Simulation summary

RbMoO3(OH) (#1) by r²SCAN → volume per atom 14.9 Å^3/atom